[the study of a magnetic slab (r²SCAN)] Ta3NbMn4Co8Sb8 (space group C2): surface enhancement of the magnetic moment of the most magnetic element = 0.03 Bohr magnetons
[the study of a magnetic slab (r²SCAN)] Co4Mn2TaHfSb4 (space group I-4), face: (1 1 0): surface enhancement of the magnetic moment of the most magnetic element = 0.05 Bohr magnetons